Computed values

We ran MS1 on Al4ZrTi2O12 [R-3] (remark: doubtful: it includes the strain energy of another functional's geometry) and found that its energy of mixing from Al4Ti3O12 and Al4Zr3O12 in the R-3 structure is -29.00 meV/atom.